DFT results

hybrid DFT (HSE06) predicts that the nitrogen–nitrogen complex (N_{O}–N_{O}) in B1 MgO (charge +1, spin 1/2, about D2h symmetry, nucleus: O with 6 Mg at 2.05 to 2.19 Å, 2.78 Å from the atom with the most spin, mean of 4 alike) (remark: this charge is never the stable one) has an isotropic part of the ¹⁷O hyperfine tensor of 3.16 MHz, a ¹⁷O dipolar hyperfine coupling T (A∥ = a_iso + 2T) of -1.69 MHz, a net unpaired spin inside the atomic Voronoi polyhedron of 0.008 electrons and a spin-up minus spin-down p occupation in the atom's PAW sphere of 0.006 electrons. ωB97M-V/SMD//B3LYP-D4 predicts that the transition state in the aqueous cleavage of the Ti-N bond of TiF3-NHTi(OH)3 (a cluster model of the oxidised surface of a nitride of Ti) by acid hydrolysis with H3O⁺ (3 further explicit waters, etchant at 1 mol/L, hydrolysis; at this point: Ti-N breaks and H transfer) has a Wiberg bond order (WBO) of the titanium–nitrogen bond to the leaving group of 0.11, a q_IAO(central Ti) of 1.60 e and an IAO charge q(N) of the leaving atom of -0.84 e.